DFT results

Calculations on trigonal BaCd₂P₂ (P-3m1) with DFT-LDA yield an average volume per atom of 24.0 A^3/atom.